First-principles data

When hexagonal Hf5Al3N(0001) with a cubic Ag(110) overlayer, lattice match 3 is calculated with r2SCAN+rVV10, the work of separation W_sep is 2.96 J m⁻², the shortest interatomic distance across the interface is 2.42 Å and the contact potential difference Φ(film) − Φ(substrate) is 1.09 eV.

When cubic BN(110) deposited on tetragonal Sr3SiO5(101) is calculated with r2SCAN+rVV10 with HSE06 band edges, the valence band offset (film relative to the substrate) is 0.0468 eV and the conduction band offset (film relative to the substrate) is 0.227 eV.